Compound; Space group; System; Theory; Remark; ΔEf [eV]
Pd7Al; Fm-3m, #225; neutral V_Pd center (next to 2 Al and 10 Pd), 32-atom cell, Al-rich; r2SCAN+rVV10; doubtful: it includes the strain energy of another functional's geometry; 1.13
Hf4CuZn; P4/mcc, #124; neutral Hf_Cu center, 24-atom cell, from the pure elements; r²SCAN; -; 1.15